Calculated properties

At the PBE0 level, ordered InTe$_{0.5}$S$_{0.5}$ (space group Fmmm, No. 69) (-0.8% uniaxial deformation along [001]) shows a calculated band gap of 0.86 eV.